{"formula": "Al2RuPd", "sg": "Fm-3m, #225", "xc": "WC", "density of electronic states g(E) within roughly 0.2 eV on either side of the Fermi level [states/eV per atom]": 0.350}